| Formula | Symmetry | Theory | Remark | Formation energy [eV per atom] |
|---|---|---|---|---|
| BaLa2Se3 | P-3m1, #164 | r2SCAN-L | doubtful: it includes the strain energy of another functional's geometry | -2.2 |